PBEsol ΔSCF on HSE06 geometries gives a Hf atom (bonded to 6 O at 1.92 to 2.22 Å; 4.0 Å from the defect's centre; 1.7 Å into the monoclinic HfO2 from the interface) at interstitial H (charge +1; 0.5 Å into the amorphous SiO2 from the interface) in a stack of monoclinic HfO2(001) film on an amorphous SiO2 substrate (remark: atoms' shifts narrowly missed their lab check; one small model of the interface; the frozen core made Hf's shifts 21% too large in test molecules) a core-level Hf 4f binding-energy shift (relative to the same atom without the defect) of 0.29 eV, an initial-state part of the Hf 4f shift (relative to the same atom without the defect) of 0.30 eV and a final-state (screening) part of the Hf 4f shift (relative to the same atom without the defect) of -0.01 eV.